DFT results

* reaction Ir(acac)(CO)2* → Ir(CO)2* + acac* on Ir(111) precovered with 1.2 acac per nm², 1.61 nm² cell, acac: acetylacetonate: harmonic transition-state theory on RPBE//rev-vdW-DF2 (remark: the saddle has no imaginary mode on a rigid slab; DFT didn't follow the whole path; may be too fast, as any rise to the separated fragments isn't counted) base-10 logarithm of the forward reaction rate constant in s⁻¹ at 200 °C -3.4, base-10 logarithm of the forward reaction rate constant in s⁻¹ at 300 °C -0.7, base-10 logarithm of the forward reaction rate constant in s⁻¹ at 400 °C 1.2, log10 of the reactive sticking coefficient at 300 °C, neglecting site blocking by the layer -17.1